We ran r2SCAN+rVV10 on zinc blende BAs (temperature: 150) and found that its lattice thermal conductivity κ_L in the c direction at 150 K from the phonon BTE with the r2SCAN functional is 3418.13 W/m-K.